DFT results

According to MS2, 2H-WSe2 (space group P63/mmc) has a length of lattice vector a of 3.279 Å and a unit cell dimension c of 13.979 Å. Measurements on it find a = 3.282, c = 12.937 Å (2H).

At the OFR2 level, CsCl-type LuIr shows a formation energy from the elements of -0.95 eV/atom. When it is measured, the formation enthalpy is -171 kJ/mol (298 K, high temperature calorimetry).